Calculated properties

Task: estimate the WC result for neutral antisite Zn on the Mg sublattice (Zn_{Mg}) (site 2 of 2) in ordered Mg0.6Zn0.4O (I4/mmm, tetragonal) (50-atom cell, μi = μi(pure element)) (remark: doubtful: it includes the strain energy of another functional's geometry).
Answer: defect formation energy 2.52 eV